Simulation summary

When cubic Ge7C (space group P-43m) (-0.8% biaxial strain in the (111) plane) is calculated with TPSS, the electronic density of states near the Fermi level (within about 0.2 eV) is 0.080 states/eV per atom.